DFT results

HSE06 ΔSCF on r²SCAN+rVV10 geometries gives a Br atom (bonded to Ti of the surface; accepting an H bond from O) of reacted HBr (split into Br (on Ti) and H (on O)) on chlorinated rutile TiO2(110), with 2.6 terminal Cl and 2.6 bridging Cl per nm² (coverage 0.87 per nm²) (remark: not checked against measurements; other products may be lower) a Br 3d5/2 XPS chemical shift referenced to the Br atom bonded to H in the free HBr molecule of -2.90 eV.